Calculated properties

a-InGaZnO4 functionalized with OH at 6.9 groups/nm², surface O atom (bonded to 2 Zn, and to B of the adsorbate; accepting an H bond from O; 1.2 Å below the adsorbate-free surface's top heavy atom) beside intact adsorbed BCl3, coverage 0.86 per nm² / r²SCAN+rVV10 (remark: one small patch, and a learned potential made the glass; the surface is metastable, as it has a lower form; a bond of the surface opens) / shortest O–Zn bond length: 1.94 angstrom / maximum O–Zn bond length: 2.00 angstrom / O–B bond length to the adsorbate: 1.37 angstrom / accepted H-bond length (H···acceptor, O donor): 2.04 angstrom